| compound | symmetry | theory | remark | bulk modulus K [GPa] |
|---|---|---|---|---|
| PbB2O3F2 | P31m | rVV10 | - | 78 |
| rock-salt SbSn | - | DFT-PBEsol | - | 60 |
| CoIr3Sb4S4 | R3 | SevenNet-0 (machine-learned potential) | - | 118 |
| ScAl2Si | I4/mmm | DFT-HSE06 | - | 96 |
| trigonal HgS2TeZn2 | P3m1 | Stillinger-Weber (force field) | - | 91 |
| CsCl-type AlRh | - | PET-OMAD-S (machine-learned potential) | - | 190 |
| MgSm2Y | P4mm | SevenNet-l3i5 (machine-learned potential) | - | 43 |
| monoclinic Cd5HgSe2Te4 | C2 | Stillinger-Weber (force field) | - | 46 |
| monoclinic Cs2S4SnTh | P2/m | PET-MAD-S 1.6 (machine-learned potential) | - | 36 |
| Pd2Si3 | P63/mmc | DFT-PBEsol | - | 153 |
| monoclinic GaInNb4 | C2/m | DFT-r2SCAN | - | 156 |
| tetragonal Al2N4SnZn | I-42m | BEEF-vdW | - | 159 |
| RhIr2Mg3 | P4/mmm | DFT-PBEsol | - | 146 |
| monoclinic AsBiTe4Tl2 | P2/m | DFT (LDA) | - | 41 |
| trigonal Se6Si2Ti | P-31m | vdW-DF2 | - | 60 |
| cubic Ba2S6SnTi | Fm-3m | DFT-HSE06 | - | 75 |
| tetragonal Al3Fe4In3Mn2 | I4/mmm | DFT-PBEsol | - | 99 |
| Zn5S2SeTe2 | R3m | Stillinger-Weber (force field) | - | 96 |
| tetragonal Al4As3P | I-42m | DFT-PBEsol | - | 76 |
| tetragonal Al4Ir6TaV | I4/mmm | SOGGA | - | 273 |
| tetragonal Hf3MgZnZr | I4/mmm | DFT-PBEsol | - | 89 |
| Mn2GeSe4 | I-42m | DFT-PBEsol | - | 28 |
| monoclinic Ag2In2Se3Te | C2 | SevenNet-0 (machine-learned potential) | - | 39 |
| monoclinic Bi3Br2IPb6 | C2/m | DFT-PBEsol | - | 34 |
| rhombohedral Mn3Te4Zn | R3m | DFT-PBEsol | not the ground state | 33 |
| rhombohedral Br6Ga2Ra | R3 | rVV10 | - | 11 |
| AgAl3 | Cmcm | DFT-r2SCAN | - | 95 |
| trigonal Pt3S2Se4 | P-3m1 | HSE06+D3(BJ) | doubtful: it relaxed to a cell whose proportions differ from the given one's by over 8% | 70 |
| orthorhombic Eu2GeMg2Si | Pmc21 | DFT-r2SCAN | - | 49 |
| CdAlPSe | R3m | PET-OMat-S (machine-learned potential) | - | 60 |
| trigonal As2C2TaTi3 | P3m1 | DFT-PBEsol | - | 195 |
| rhombohedral Cu3HgS3Te | R3m | SevenNet-l3i5 (machine-learned potential) | - | 70 |